Calculated properties

Sr$_{2}$CdZnO$_{2}$Se$_{2}$ (P3m1, no. 156) by HSE06 hybrid DFT -> computed VBM–CBM gap 2.6 eV
Cr4InGeN2 (P-6m2) by r2SCAN meta-GGA -> reflectance (λ = 450 nm) 50 %, reflectance (λ = 550 nm) 49 %, reflectance (λ = 633 nm) 51 %, reflectance (λ = 650 nm) 51 %
Rb$_{3}$NaMg$_{2}$Pb$_{2}$ (Pm, no. 6) by r2SCAN meta-GGA -> E$_{form}$ -0.2 eV/atom
HfZrPd$_{4}$Ga$_{2}$ (P$\bar{6}$m2, no. 187) by r2SCAN meta-GGA -> modulus of the zirconium nuclear quadrupole coupling e²Qq/h 26.4 MHz, highest ν$_{NQR}$(Zr) 7.91 MHz, zz component of the Ga electric-field-gradient tensor in its principal axis system 11.4 ×10²¹ V/m², Ga quadrupolar asymmetry parameter η$_{Q}$ 0.00, modulus of the gallium nuclear quadrupole coupling e²Qq/h 47.2 MHz, highest ν$_{NQR}$(Ga) 23.6 MHz
C$_{26}$H$_{36}$N$_{2}$O$_{2}$ (P$\bar{1}$, no. 2) by r²SCAN+rVV10 -> rate of change of the band gap with pressure -76.3 meV/GPa, computed band gap volume deformation potential 0.92 eV, computed derivative of the smallest direct gap with respect to ln V 0.93 eV, bulk modulus of elasticity 12.1 GPa
FrRbSb3 (Fmmm) by r²SCAN shifted to the HSE06 gap + spin-orbit coupling -> refractive index n$_{a}$ at 589 nm 3.58, refractive index at 589 nm for light polarized along b 2.30, refractive index n in the crystallographic c direction at λ = 589 nm 2.77
C12H10N2PtS2 (C2/c) by r²SCAN+rVV10 shifted to the HSE06 gap -> refractive index at 589 nm for light polarized along b 0.00, RI at 589 nm (close to the ab-plane normal) 1.74, real part of the refractive index at 589 nm with the electric field 9° off the a axis 2.60
Co4GaGe3 (R3) by r2SCAN meta-GGA -> mean Co Bader volume 11.4 Å3, mean Ga Bader volume 11.8 Å3, mean Ge Bader volume 13.5 Å3
CuAu2ZnAl (P21/m) by r2SCAN meta-GGA -> electronic DOS at the Fermi energy 0.19 per eV per atom
ErSbO$_{4}$ (P2$_{1}$/c, no. 14) by r2SCAN meta-GGA -> E(VB) − E(VB−1) 0.00 eV
C$_{9}$H$_{7}$FO$_{2}$S (P$\bar{1}$, no. 2) by r²SCAN+rVV10 -> E above hull 367 meV per atom, cohesive energy (E$_{coh}$) 4.94 eV/atom, D$_{calc}$ 1.61 g/cm3
CsBa$_{2}$IO$_{6}$ (R$\bar{3}$, no. 148) by HSE06 hybrid DFT -> computed min. direct gap 4.92 eV, computed energy gap including spin-orbit interaction 4.51 eV, computed spin-orbit-corrected direct band-gap energy 4.93 eV
LaAgSnSe$_{3}$ (P2$_{1}$/m, no. 11) by r²SCAN+rVV10 -> V/N 27 Å³ per atom
NdTm$_{3}$S$_{6}$ (P2$_{1}$/m, no. 11) by r2SCAN meta-GGA -> G-modulus 39.4 GPa, E 102 GPa, Poisson's ratio 0.29, D$_{calc}$ 6.12 g/cm3, bulk modulus of elasticity 80.3 GPa, universal anisotropy index (5G_V/G$_{R}$ + K$_{V}$/K$_{R}$ − 6) 0.23
Sr$_{2}$HoReO$_{6}$ (Fm$\bar{3}$m, no. 225) by r2SCAN meta-GGA -> Sr 4d PDOS at E$_{F}$ (states/eV/Sr atom) 0.072, Ho 5d PDOS at E$_{F}$ (states/eV/Ho atom) 0.042, Re 5d PDOS at E$_{F}$ (states/eV/Re atom) 1.94, O 2p PDOS at E$_{F}$ (states/eV/O atom) 0.19
KCuCdS$_{2}$ (P2/c, no. 13) by r²SCAN+rVV10 -> effective mass of electrons at an angle of 8° to the normal of the (100) plane 0.36 mₑ, m$_{e}$* at 8° from c 0.45 mₑ, electron m* (∥ b) 0.98 mₑ
Mg$_{3}$Rh$_{4}$Sn$_{4}$ (Immm, no. 71) by r2SCAN meta-GGA -> zz component of the Sn electric-field-gradient tensor in its principal axis system -19.1 ×10²¹ V/m², Sn quadrupolar asymmetry parameter η$_{Q}$ 0.45
ScVAu4 (P4/mmm) by r2SCAN meta-GGA -> V-site μ$_{spin}$ magnitude (incl. SOC) 2.22 μB
Au$_{2}$ZrSn (I4/mmm, no. 139) by r2SCAN meta-GGA -> 400–700 nm absorption cross section per volume of a sphere in water in the small-particle limit 13 μm²/μm³, 700–1350 nm absorption cross section per volume of a sphere in water in the small-particle limit 5.1 μm²/μm³
Mn2Br3F (C2/m) by HSE06 hybrid DFT -> largest unsigned sphere-projected magnetic moment among manganese sites 4.28 μB
Sc$_{3}$ZrRu (C2/m, no. 12) by r2SCAN meta-GGA -> free-carrier plasma frequency 2.14 eV, rms electron group velocity at E$_{F}$ 2.32 ×10⁵ m/s, bulk resistivity × electron mean free path 26.9 ×10⁻¹⁶ Ω m², minimum plasma frequency 1.62 eV, max. plasma freq. 2.54 eV, figure of merit ρλ along the optimal transport axis 18.8 ×10⁻¹⁶ Ω m²
CaFe$_{2}$Si$_{2}$B (P4/mmm, no. 123) by r2SCAN meta-GGA -> interband part of Im ε(ω) at a photon energy of 0.5 eV 33, interband part of Im ε(ω) at a photon energy of 0.75 eV 34, interband part of Im ε(ω) at a photon energy of 1 eV 25, interband part of Im ε(ω) at a photon energy of 1.25 eV 21, interband part of Im ε(ω) at a photon energy of 1.5 eV 18, interband part of Im ε(ω) at a photon energy of 2 eV 12
K$_{2}$PbCu(NO$_{2}$)$_{6}$ (Fmmm, no. 69) by r²SCAN+U -> maximum local spin magnetic moment μ$_{spin}$ within a sphere 0.55 μB
orthorhombic Dy$_{2}$TiO$_{5}$ by r2SCAN meta-GGA (remark: 4f levels left out) -> rate of change of the band gap with pressure 10.5 meV/GPa, computed band gap volume deformation potential -1.58 eV, computed derivative of the smallest direct gap with respect to ln V -1.45 eV, bulk modulus of elasticity 151 GPa
V$_{2}$I$_{3}$Br$_{3}$ (Pm, no. 6) by r²SCAN+U+rVV10 -> mean combined spin moment of each V atom and the polarization it induces 2 μB
Y$_{3}$Pd$_{5}$ (Cmcm, no. 63) by r2SCAN meta-GGA -> bulk modulus K 107 GPa
YCo5P3 (Pnma) by r2SCAN meta-GGA -> V/N 12 Å³ per atom
Ti4NbGa3 (I4/mcm) by r2SCAN meta-GGA -> mean net atomic charge of Ti from Bader analysis 1.08 e, mean net atomic charge of Nb from Bader analysis 0.14 e, mean net atomic charge of Ga from Bader analysis -1.48 e
Y3Ag3ZrSe8 (R-3m) by r²SCAN+rVV10 -> modulus of the zirconium nuclear quadrupole coupling e²Qq/h 1.51 MHz, highest ν$_{NQR}$(Zr) 0.453 MHz
MoB$_{2}$O$_{6}$ (C2, no. 5) by r2SCAN meta-GGA -> bulk modulus K 61 GPa
CuPtCl$_{4}$ (C2/c, no. 15) by r²SCAN+U+rVV10 -> net magnetization 0.0 μ_B/atom
LiBaH$_{3}$ (Pm$\bar{3}$m, no. 221) by r²SCAN shifted to the HSE06 gap -> static refractive index n(0) 2.05, electronic dielectric constant 4.21, n(589 nm) 2.14, V-number 17, lowest photon energy with direct absorption coefficient α$_{dir}$ ≥ 1 μm⁻¹ 3.67 eV, computed optical absorption onset relative to E$_{g}$ 0.41 eV